First-principles data

We ran HSE06 on r2SCAN+rVV10 geometries on layered hexagonal AlN doped with 25 cat% Dy, held flat (σ = 0, single SQS configuration, Al$_{36}$Dy$_{12}$N$_{48}$) (remark: not checked against measurements) and found that its ΔE relative to wurtzite is 247.7 meV per formula unit.
We ran DFT (LDA) on rock-salt GaN doped with 4.17 at.% Dy (cation basis) (σ = 0, single SQS configuration, Ga$_{46}$Dy$_{2}$N$_{48}$) (remark: the same calculation in r2SCAN+rVV10 missed its lab check) and found that its ΔE relative to wurtzite is 806.4 meV per formula unit.
We ran DFT (r2SCAN) on B1-phase AlN with Be occupying 25% and Ge occupying 25% of cation sites (σ = 0, single SQS configuration, Al$_{24}$Be$_{12}$Ge$_{12}$N$_{48}$) (remark: the same calculation in r2SCAN+rVV10 missed its lab check) and found that its ΔE relative to wurtzite is 626.9 meV per formula unit.
When layered hexagonal (held flat) Zn0.67Mg0.33O with Li on 8.33% of the cation sites and compensating vacancies on 4.17% of the O sites (stress-free, one quasi-random Zn28Mg16Li4O46 cell) is calculated with DFT (r2SCAN) (remark: not checked against measurements), the ΔE relative to wurtzite is 35.4 meV per formula unit.
We ran DFT (r2SCAN) on B1-phase Al$_{0.75}$Sc$_{0.25}$N with Mg occupying 8.33% and Si occupying 8.33% of cation sites (σ = 0, single SQS configuration, Al$_{28}$Sc$_{12}$Si$_{4}$Mg$_{4}$N$_{48}$) (remark: the same calculation in r2SCAN+rVV10 missed its lab check) and found that its ΔE relative to wurtzite is 239.7 meV per formula unit.
When layered hexagonal AlN co-doped with 25 cat% Mg and 25 cat% Sn, held flat (σ = 0, single SQS configuration, Al$_{24}$Mg$_{12}$Sn$_{12}$N$_{48}$) is calculated with DFT (r2SCAN) (remark: not checked against measurements), the ΔE relative to wurtzite is 212.6 meV per formula unit.
When zinc-blende Al$_{0.75}$Sc$_{0.25}$N co-doped with 2.08% Si on the cation sublattice and 2.08% C on the anion sublattice (σ = 0, single SQS configuration, Al$_{35}$Sc$_{12}$SiCN$_{47}$) is calculated with r2SCAN+rVV10 (remark: not checked against measurements), the ΔE relative to wurtzite is 94.6 meV per formula unit.
When sphalerite-structure GaN:(Zn,Ge) with 12.5 at.% Zn and 12.5 at.% Ge relative to all cations (σ = 0, single SQS configuration, Ga$_{36}$Zn$_{6}$Ge$_{6}$N$_{48}$) is calculated with DFT (PBEsol) (remark: not checked against measurements), the ΔE relative to wurtzite is -21.3 meV per formula unit.
When layered hexagonal Al$_{0.67}$Sc$_{0.33}$N co-doped with 8.33 cat% Ca and 8.33 cat% Si, held flat (σ = 0, single SQS configuration, Al$_{24}$Sc$_{16}$Si$_{4}$Ca$_{4}$N$_{48}$) is calculated with HSE06 on r2SCAN+rVV10 geometries (remark: not checked against measurements), the ΔE relative to wurtzite is 109.8 meV per formula unit.
We ran r2SCAN+rVV10 on sphalerite-structure GaN:(Zn,Sn) with 4.17 at.% Zn and 4.17 at.% Sn relative to all cations (σ = 0, single SQS configuration, Ga$_{44}$Zn$_{2}$Sn$_{2}$N$_{48}$) (remark: not checked against measurements) and found that its ΔE relative to wurtzite is 20.7 meV per formula unit.
We ran DFT (r2SCAN) on rock-salt AlN doped with 4.17 at.% Fe (cation basis) (σ = 0, single SQS configuration, Al$_{46}$Fe$_{2}$N$_{48}$) (remark: the same calculation in r2SCAN+rVV10 missed its lab check) and found that its ΔE relative to wurtzite is 347.5 meV per formula unit.
We ran DFT (r2SCAN) on sphalerite-structure GaN:(Li,Hf) with 12.5 at.% Li and 25 at.% Hf relative to all cations (σ = 0, single SQS configuration, Ga$_{30}$Hf$_{12}$Li$_{6}$N$_{48}$) (remark: not checked against measurements) and found that its ΔE relative to wurtzite is 99.7 meV per formula unit.
When sphalerite-structure GaN:(Li,Hf) with 2.08 at.% Li and 4.17 at.% Hf relative to all cations (σ = 0, single SQS configuration, Ga$_{45}$Hf$_{2}$LiN$_{48}$) is calculated with DFT (PBEsol) (remark: not checked against measurements), the ΔE relative to wurtzite is 21.5 meV per formula unit.
When rock-salt Zn$_{0.67}$Mg$_{0.33}$O doped with 16.7 at.% Ca (cation basis) (σ = 0, single SQS configuration, Zn$_{24}$Mg$_{16}$Ca$_{8}$O$_{48}$) is calculated with r2SCAN+rVV10 (remark: this method missed its lab check), the ΔE relative to wurtzite is -42.5 meV per formula unit.
We ran HSE06 on r2SCAN+rVV10 geometries on layered hexagonal ZnO co-doped with 16.7 cat% Li and 16.7 cat% In, held flat (σ = 0, single SQS configuration, Zn$_{32}$Li$_{8}$In$_{8}$O$_{48}$) (remark: not checked against measurements) and found that its ΔE relative to wurtzite is 59.8 meV per formula unit.
When B1-phase AlN with Be occupying 16.7% and Si occupying 16.7% of cation sites (σ = 0, single SQS configuration, Al$_{32}$Be$_{8}$Si$_{8}$N$_{48}$) is calculated with DFT (LDA) (remark: the same calculation in r2SCAN+rVV10 missed its lab check), the ΔE relative to wurtzite is 343.8 meV per formula unit.
We ran DFT (LDA) on sphalerite-structure AlN:(Ga,Lu) with 12.5 at.% Ga and 12.5 at.% Lu relative to all cations (σ = 0, single SQS configuration, Al$_{36}$Ga$_{6}$Lu$_{6}$N$_{48}$) (remark: not checked against measurements) and found that its ΔE relative to wurtzite is 45.6 meV per formula unit.
We ran DFT (LDA) on B1-phase Al$_{0.67}$Sc$_{0.33}$N with Ca occupying 8.33% and Hf occupying 8.33% of cation sites (σ = 0, single SQS configuration, Al$_{24}$Sc$_{16}$Hf$_{4}$Ca$_{4}$N$_{48}$) (remark: the same calculation in r2SCAN+rVV10 missed its lab check) and found that its ΔE relative to wurtzite is -37.1 meV per formula unit.
When layered hexagonal BeO doped with 25 cat% Zn, held flat (σ = 0, single SQS configuration, Be$_{36}$Zn$_{12}$O$_{48}$) is calculated with DFT (LDA) (remark: not checked against measurements), the ΔE relative to wurtzite is 290.3 meV per formula unit.
We ran DFT (LDA) on layered hexagonal GaN co-doped with 8.33 cat% Sr and 8.33 cat% Si, held flat (σ = 0, single SQS configuration, Ga$_{40}$Sr$_{4}$Si$_{4}$N$_{48}$) (remark: not checked against measurements) and found that its ΔE relative to wurtzite is 437.7 meV per formula unit.
When layered hexagonal GaN co-doped with 2.08 cat% Li and 4.17 cat% Si, held flat (σ = 0, single SQS configuration, Ga$_{45}$Si$_{2}$LiN$_{48}$) is calculated with DFT (r2SCAN) (remark: not checked against measurements), the ΔE relative to wurtzite is 477.1 meV per formula unit.
We ran DFT (r2SCAN) on layered hexagonal (held flat) Al0.67Sc0.33N with Zn on 8.33% of the cation sites and Hf on 8.33% of the cation sites (stress-free, one quasi-random Al24Sc16Hf4Zn4N48 cell) (remark: not checked against measurements) and found that its ΔE relative to wurtzite is 55.6 meV per formula unit.
We ran DFT (LDA) on B1-phase AlN with Mg occupying 4.17% and Ge occupying 4.17% of cation sites (σ = 0, single SQS configuration, Al$_{44}$Mg$_{2}$Ge$_{2}$N$_{48}$) (remark: the same calculation in r2SCAN+rVV10 missed its lab check) and found that its ΔE relative to wurtzite is 217.9 meV per formula unit.
We ran r2SCAN+rVV10 on B1-phase GaN with Ca occupying 8.33% and Nb occupying 4.17% of cation sites (σ = 0, single SQS configuration, Ga$_{42}$Ca$_{4}$Nb$_{2}$N$_{48}$) (remark: this method missed its lab check) and found that its ΔE relative to wurtzite is 685.3 meV per formula unit.
When layered hexagonal GaN co-doped with 12.5 cat% Mg and 4.17 cat% W, held flat (σ = 0, single SQS configuration, Ga$_{40}$Mg$_{6}$W$_{2}$N$_{48}$) is calculated with DFT (r2SCAN) (remark: not checked against measurements), the ΔE relative to wurtzite is 342.4 meV per formula unit.
When sphalerite-structure GaN:(Ca,Sn) with 25 at.% Ca and 25 at.% Sn relative to all cations (σ = 0, single SQS configuration, Ga$_{24}$Ca$_{12}$Sn$_{12}$N$_{48}$) is calculated with DFT (r2SCAN) (remark: not checked against measurements), the ΔE relative to wurtzite is 56.4 meV per formula unit.
We ran DFT (PBEsol) on B1-phase Al$_{0.75}$Sc$_{0.25}$N with Zn occupying 2.08% and Hf occupying 2.08% of cation sites (σ = 0, single SQS configuration, Al$_{34}$Sc$_{12}$HfZnN$_{48}$) (remark: the same calculation in r2SCAN+rVV10 missed its lab check) and found that its ΔE relative to wurtzite is 80.0 meV per formula unit.
We ran r2SCAN+rVV10 on layered hexagonal AlN co-doped with 4.17 cat% Ga and 4.17 cat% Y, held flat (σ = 0, single SQS configuration, Al$_{44}$Ga$_{2}$Y$_{2}$N$_{48}$) (remark: not checked against measurements) and found that its ΔE relative to wurtzite is 235.1 meV per formula unit.
We ran DFT (PBEsol) on layered hexagonal (held flat) AlN with Mg on 12.5% of the cation sites and Zr on 12.5% of the cation sites, with the dopants filling whole columns along c (supercell of Al$_{36}$Mg$_{6}$Zr$_{6}$N$_{48}$, σ$_{ij}$ = 0 for all components) (remark: not checked against measurements) and found that its ΔE relative to wurtzite is 119.9 meV per formula unit.
We ran DFT (PBEsol) on B1-phase Al$_{0.75}$Sc$_{0.25}$N with Zn occupying 8.33% and Zr occupying 8.33% of cation sites (σ = 0, single SQS configuration, Al$_{28}$Sc$_{12}$Zr$_{4}$Zn$_{4}$N$_{48}$) (remark: the same calculation in r2SCAN+rVV10 missed its lab check) and found that its ΔE relative to wurtzite is 39.8 meV per formula unit.
When layered hexagonal (held flat) AlN with Sr on 8.33% of the cation sites and Zr on 8.33% of the cation sites (stress-free, one quasi-random Al40Sr4Zr4N48 cell) is calculated with HSE06 on r2SCAN+rVV10 geometries (remark: not checked against measurements), the ΔE relative to wurtzite is 256.0 meV per formula unit.
When layered hexagonal Al$_{0.67}$Sc$_{0.33}$N co-doped with 4.17 cat% Ca and 4.17 cat% Ti, held flat (σ = 0, single SQS configuration, Al$_{28}$Sc$_{16}$Ti$_{2}$Ca$_{2}$N$_{48}$) is calculated with DFT (PBEsol) (remark: not checked against measurements), the ΔE relative to wurtzite is 24.7 meV per formula unit.